Within r²SCAN, cubic ReCo2Si [Fm-3m] is found to have a density of states within about 0.2 eV of the Fermi level of 0.392 states/eV per atom, a mean Fermi velocity of 4.942 10⁵ m/s, a spin polarisation near the Fermi level of 46.97 % and a largest spin moment on one atom of 1.681 μB.